First-principles data

When Si2CGe (space group P63mc) (biaxially strained by -0.75% in the (0001) plane) is calculated with r2SCAN, the strain component in the direction normal to (0001) is 0.295 %.